Calculations on the (111) surface of Ir2ZrAl (P4/mmm) with r2SCAN yield an E_vac − E_F of 4.3 eV.

Calculations on a (101)-oriented surface of Cu6 Ga6 Ta1 (Immm, no. 71) with r2SCAN (remark: on the TaCu2Ga2 side of (101), with the saddle 0.27 eV below the gas) yield a dissociative adsorption barrier of gas-phase NH3 (r2SCAN) of 0.00 eV.

With HSE06, on the structure from r²SCAN+U, we obtain for Mg1 Ni1 O6 Sc1 Ta1 (R3, no. 146) an ε_∞ of 4.10.

With HSE06, we obtain for Ge2 O6 Si1 (Ibam, no. 72) a calculated VBM–CBM gap of 5.9 eV.